| compound | space group | theory | density of states within about 0.2 eV of the Fermi level [states/eV per atom] | mean Fermi velocity [10⁵ m/s] |
|---|---|---|---|---|
| Nb2Al | No. 139 | r²SCAN | 1.018 | 2.825 |